Calculated properties

Ge vacancy near the HfO2/Ge(001) interface, in Ge, 1.8 Å from interface 1 (upper Ge(001) face in contact with HfO2), site coordinated by 4 Ge
functional: HSE06
remark: one site in one model; a metastable level; includes a wider rearrangement of the stack; not converged with the cell's size; this method missed its lab check
vertical charge transition level above the Ge VBM (charge -1 → -2): 0.83 eV
reorganization energy in the final charge state, q = -1 → -2: 0.48 eV
vertical charge transition level above the Ge VBM (charge -2 → -1): 0.15 eV
reorganization energy in the final charge state, q = -2 → -1: 0.20 eV
configuration coordinate displacement ΔQ for the -1/-2 transition: 4.4 amu^½ Å